Simulation summary

W(110) without adsorbates, one impact of a neutral 25 eV Ar atom, incident along the normal, on a line that passes 1.57 Å from W at the top and 1.69 Å from W at the top, slab at 0 K, at the moment of the greatest force on the projectile
functional: r2SCAN+rVV10 on r2SCAN geometries
remark: not checked against measurements; one trajectory, not a mean
P.E. w.r.t. the resting slab and a non-interacting projectile: 15.41 eV

Pt(111) without adsorbates, one impact of a neutral 6.8 eV Xe atom, incidence angle 30° from the surface normal, impact parameters 1.75 and 1.50 Å to two top-layer Pt atoms, slab at 0 K, at peak force on the projectile
functional: PBEsol on r2SCAN geometries
remark: not checked against measurements; one trajectory, not a mean
P.E. w.r.t. the resting slab and a non-interacting projectile: 2.01 eV

F-terminated Si(100)-(2×1) (one F per dimer atom), one impact of a neutral 5 eV H atom, incident along the normal, on a line that passes 1.31 Å from Si 2.5 Å below the top and 0.63 Å from Si 3.9 Å below the top, slab at 0 K, at the moment of the greatest force on the projectile
functional: RPBE on r2SCAN geometries
remark: not checked against measurements; one trajectory, not a mean
P.E. w.r.t. the resting slab and a non-interacting projectile: 4.52 eV